Simulation summary

When an ordered monolayer of the thiol C11H24OS (R-SH → RS* + H*, R = 11-hydroxyundecyl, H* on a surface anion) on clean Cu2O(111) surface (3.23 molecules per nm², 1 per cell) is calculated with optB88-vdW on rev-vdW-DF2 geometries (remark: not checked against measurements; a non-stoichiometric surface may be more stable; includes a rearrangement of the surface), the energy of reaction per attached molecule starting from the unfunctionalised substrate and the gas (negative if downhill) is -2.98 eV.
We ran r2SCAN+rVV10 on rev-vdW-DF2 geometries on an ordered monolayer of the aminosilane C16H37NSi (O-H* + R-SiMe2(NMe2) → O-SiMe2R* + HNMe2, R = dodecyl) on α-quartz SiO2(0001) with 9.7 geminal silanols per nm² (3.25 molecules per nm², 2 per cell) (remark: not checked against measurements) and found that its energy of reaction per attached molecule starting from the unfunctionalised substrate and the gas (negative if downhill) is -1.09 eV.
We ran rev-vdW-DF2 on an ordered monolayer of the thiol C8H18S (R-SH → RS* + H*, R = octyl, H* on a surface anion) on clean AlN(10-10) surface (3.24 molecules per nm², 1 per cell) (remark: not checked against measurements) and found that its energy of reaction per attached molecule starting from the unfunctionalised substrate and the gas (negative if downhill) is -3.64 eV and its monolayer formation energy per unit area from the uncoated surface and the gas (negative if favourable) is -11.8 eV/nm².
We ran rev-vdW-DF2 on an ordered monolayer of the phosphonic acid C12H11O3P (R-PO(OH)2 → RPO3H* + ½ H2, R = biphenyl-4-yl) on bare W(110) (4.04 molecules per nm², 2 per cell) (remark: not checked against measurements) and found that its energy of reaction per attached molecule starting from the unfunctionalised substrate and the gas (negative if downhill) is -3.36 eV, its monolayer formation energy per unit area from the uncoated surface and the gas (negative if favourable) is -13.6 eV/nm² and its bare-substrate work function is 5.07 eV.
We ran BEEF-vdW on rev-vdW-DF2 geometries on an ordered monolayer of the phosphonic acid C6H7O3P (R-PO(OH)2 → RPO3H* + ½ H2, R = phenyl) on Cu(100) (clean surface) (4.51 molecules per nm², 2 per cell) (remark: not checked against measurements) and found that its energy of reaction per attached molecule starting from the unfunctionalised substrate and the gas (negative if downhill) is -1.41 eV and its bare-substrate work function is 4.73 eV.
We ran r2SCAN+rVV10 on rev-vdW-DF2 geometries on an ordered monolayer of the thiol C10H5F17S (R-SH → RS* + H*, R = 1H,1H,2H,2H-perfluorodecyl, H* on a surface anion) on bare wurtzite ZnO(10-10) (2.98 molecules per nm², 1 per cell) (remark: not checked against measurements) and found that its energy of reaction per attached molecule starting from the unfunctionalised substrate and the gas (negative if downhill) is -2.86 eV.
We ran rev-vdW-DF2 on an ordered monolayer of the phosphonic acid C6H7O3P (R-PO(OH)2 → RPO3* + H2, R = phenyl) on Ru(0001) (clean surface) (3.97 molecules per nm², 2 per cell) (remark: not checked against measurements) and found that its energy of reaction per attached molecule starting from the unfunctionalised substrate and the gas (negative if downhill) is -2.32 eV, its monolayer formation energy per unit area from the uncoated surface and the gas (negative if favourable) is -9.2 eV/nm² and its bare-substrate work function is 5.34 eV.
When an ordered monolayer of the phosphonic acid C10H6F17O3P (R-PO(OH)2 → RPO3H* + H*, R = 1H,1H,2H,2H-perfluorodecyl, H* on a surface anion) on clean (001) surface of monoclinic HfO2 (1.9 molecules per nm², 1 per cell) is calculated with optB88-vdW on rev-vdW-DF2 geometries (remark: not checked against measurements; protons moved, so the layer isn't quite the equation's product; includes a rearrangement of the surface; the reference surface relaxed to a lower form), the energy of reaction per attached molecule starting from the unfunctionalised substrate and the gas (negative if downhill) is -5.37 eV.
When an ordered monolayer of the thiol C4H10S (R-SH → RS* + H*, R = butyl, H* on a surface anion) on bare monoclinic WO3(001) (1.84 molecules per nm², 1 per cell) is calculated with BEEF-vdW on rev-vdW-DF2 geometries (remark: not checked against measurements; protons moved, so the layer isn't quite the equation's product), the energy of reaction per attached molecule starting from the unfunctionalised substrate and the gas (negative if downhill) is -0.75 eV.
We ran rev-vdW-DF2 on an ordered monolayer of the phosphonic acid C10H6F17O3P (R-PO(OH)2 → RPO3H* + H*, R = 1H,1H,2H,2H-perfluorodecyl, H* on a surface anion) on bare α-Al2O3(0001) slab (2.56 molecules per nm², 1 per cell) (remark: not checked against measurements; protons moved, so the layer isn't quite the equation's product; includes a rearrangement of the surface) and found that its energy of reaction per attached molecule starting from the unfunctionalised substrate and the gas (negative if downhill) is -4.84 eV and its monolayer formation energy per unit area from the uncoated surface and the gas (negative if favourable) is -12.4 eV/nm².
When an ordered monolayer of the phosphonic acid C12H24F3O3P (R-PO(OH)2 → RPO3H* + ½ H2, R = 12,12,12-trifluorododecyl) on Mo(110) (clean surface) (3.58 molecules per nm², 1 per cell) is calculated with optB88-vdW on rev-vdW-DF2 geometries (remark: not checked against measurements), the energy of reaction per attached molecule starting from the unfunctionalised substrate and the gas (negative if downhill) is -4.21 eV.
When an ordered monolayer of the phosphonic acid C8H19O3P (R-PO(OH)2 → RPO3* + H2, R = octyl) on Co(0001) (clean surface) (3.17 molecules per nm², 1 per cell) is calculated with BEEF-vdW on rev-vdW-DF2 geometries (remark: not checked against measurements), the energy of reaction per attached molecule starting from the unfunctionalised substrate and the gas (negative if downhill) is -1.27 eV and the bare-substrate work function is 5.14 eV.
When an ordered monolayer of the alkene C10H20 (Si-H* + R-CH=CH2 → Si-CH2CH2R*, R = octyl) on Si(111) with every atop Si site capped by one H atom (3.13 molecules per nm², 2 per cell) is calculated with optB88-vdW on rev-vdW-DF2 geometries (remark: not checked against measurements), the energy of reaction per attached molecule starting from the unfunctionalised substrate and the gas (negative if downhill) is -2.17 eV.
We ran BEEF-vdW on rev-vdW-DF2 geometries on an ordered monolayer of the amine C12H27N (R-NH2 → RNH2*, R = dodecyl) on anatase-type TiO2 with a clean exposed (101) plane (5.17 molecules per nm², 2 per cell) (remark: not checked against measurements) and found that its energy of reaction per attached molecule starting from the unfunctionalised substrate and the gas (negative if downhill) is -1.51 eV.
When an ordered monolayer of the thiol C12H10S (R-SH → RS* + ½ H2, R = biphenyl-4-yl) on bare TiN(100) (4.48 molecules per nm², 2 per cell) is calculated with rev-vdW-DF2 (remark: not checked against measurements), the energy of reaction per attached molecule starting from the unfunctionalised substrate and the gas (negative if downhill) is -1.68 eV, the monolayer formation energy per unit area from the uncoated surface and the gas (negative if favourable) is -7.5 eV/nm² and the bare-substrate work function is 3.19 eV.
When an ordered monolayer of the aminosilane C6H17NSi (O-H* + R-SiMe2(NMe2) → O-SiMe2R* + HNMe2, R = ethyl) on β-Si3N4(0001) substrate with 6.0 OH sites/nm² and 6.0 NH sites/nm² (2 molecules per nm², 1 per cell) is calculated with BEEF-vdW on rev-vdW-DF2 geometries (remark: not checked against measurements), the energy of reaction per attached molecule starting from the unfunctionalised substrate and the gas (negative if downhill) is -1.10 eV.